Simulation summary

| crystal | space group | case | functional | result |
|---|---|---|---|---|
| Li2PbGeO4 | I-42m | - | Boltzmann equation in the hybrid HSE06 | mean width of the phonons, as a share of their frequency, at 300 K by the Boltzmann equation in HSE06 8.09 % |
| Na2CrO4 (sodium chromium oxide) | Cmcm | temperature: 300 | Boltzmann equation in the hybrid HSE06 | mean width of the phonons, as a share of their frequency, at 300 K by the Boltzmann equation in HSE06 15.64 % |
| pyrochlore Lu2V2O7 | Fd-3m | - | Boltzmann equation in the hybrid HSE06 | mean width of the phonons, as a share of their frequency, at 300 K by the Boltzmann equation in HSE06 17.21 % |
| Cs2MnTe2 (cesium manganese telluride) | Ibam | temperature: 300 | Boltzmann equation in the hybrid HSE06 | mean width of the phonons, as a share of their frequency, at 300 K by the Boltzmann equation in HSE06 3.82 %; share of the lattice thermal conductivity that is tunnelling between modes at 300 K by the Boltzmann equation in HSE06 13.48 % |
| TiV2O4 (titanium vanadium oxide) | Fd-3m | temperature: 300 | Boltzmann equation in the hybrid HSE06 | mean width of the phonons, as a share of their frequency, at 300 K by the Boltzmann equation in HSE06 0.94 % |
| La2SnTe | I41/amd | temperature: 300, grain: 20 | Boltzmann equation in the hybrid HSE06 | mean width of the phonons, as a share of their frequency, at 300 K by the Boltzmann equation in HSE06 0.44 %; share of the lattice thermal conductivity that is tunnelling between modes at 300 K by the Boltzmann equation in HSE06 2.23 % |
| LiCrP2O7 | C2 | temperature: 300 | Boltzmann equation in the hybrid HSE06 | mean width of the phonons, as a share of their frequency, at 300 K by the Boltzmann equation in HSE06 5.03 %; share of the lattice thermal conductivity that is tunnelling between modes at 300 K by the Boltzmann equation in HSE06 12.12 % |
| BaCu2O3 (barium copper oxide) | Cmmm | temperature: 300 | Boltzmann equation in the hybrid HSE06 | mean width of the phonons, as a share of their frequency, at 300 K by the Boltzmann equation in HSE06 2.56 %; share of the lattice thermal conductivity that is tunnelling between modes at 300 K by the Boltzmann equation in HSE06 4.46 % |
| ScV2O6 | P21 | temperature: 300 | Boltzmann equation in the hybrid HSE06 | mean width of the phonons, as a share of their frequency, at 300 K by the Boltzmann equation in HSE06 3.86 %; share of the lattice thermal conductivity that is tunnelling between modes at 300 K by the Boltzmann equation in HSE06 27.70 % |
| Ge3Te4 | R-3m | temperature: 300 | Boltzmann equation in the hybrid HSE06+D3 | mean width of the phonons, as a share of their frequency, at 300 K by the Boltzmann equation in HSE06 1.83 %; share of the lattice thermal conductivity that is tunnelling between modes at 300 K by the Boltzmann equation in HSE06 6.83 % |
| LaInO (lanthanum indium oxide) | P4/nmm | temperature: 300 | Boltzmann equation in the hybrid HSE06 | mean width of the phonons, as a share of their frequency, at 300 K by the Boltzmann equation in HSE06 11.05 % |
| CuGeAsSe | Pmn2_1 | temperature: 300 | Boltzmann equation in the hybrid HSE06 | mean width of the phonons, as a share of their frequency, at 300 K by the Boltzmann equation in HSE06 1.78 %; share of the lattice thermal conductivity that is tunnelling between modes at 300 K by the Boltzmann equation in HSE06 1.24 % |
| FeO (iron oxide) | C2/c | temperature: 300, grain: 1 | Boltzmann equation in the hybrid HSE06 | mean width of the phonons, as a share of their frequency, at 300 K by the Boltzmann equation in HSE06 4.10 %; share of the lattice thermal conductivity that is tunnelling between modes at 300 K by the Boltzmann equation in HSE06 4.42 % |
| Y2CrSbO7 | Imma | temperature: 300 | Boltzmann equation in the hybrid HSE06 | mean width of the phonons, as a share of their frequency, at 300 K by the Boltzmann equation in HSE06 3.81 %; share of the lattice thermal conductivity that is tunnelling between modes at 300 K by the Boltzmann equation in HSE06 19.10 % |